Simulation summary

When Ni₂Zn₃Ge (space group Fd3̄m) is calculated with r2SCAN, the energy of the highest-frequency phonon mode is 38 meV.

When electrons in 1T-platinum disulfide is calculated with PBEsol on HSE06 bands+SOC (remark: The power factor isn't converged with the carriers' mesh of wavevectors), the energy of the highest-frequency phonon mode is 44 meV.

When ErNiAl₄ (space group Cmcm) is calculated with r2SCAN, the energy of the highest-frequency phonon mode is 52 meV.

We ran r2SCAN on Al₅Si (space group Cmmm) and found that its energy of the highest-frequency phonon mode is 45 meV.

When electrons in monoclinic gallium(III) oxide is calculated with PBEsol on HSE06 bands (remark: The power factor isn't converged with the carriers' mesh of wavevectors), the energy of the highest-frequency phonon mode is 98 meV.

When Y₂PSe (space group R3̄m) is calculated with r2SCAN, the energy of the highest-frequency phonon mode is 40 meV.

When HfTiN2 (space group P4/mmm) is calculated with r2SCAN, the energy of the highest-frequency phonon mode is 80 meV.

When scandium digermanide (space group Cmcm) is calculated with r2SCAN, the energy of the highest-frequency phonon mode is 34 meV.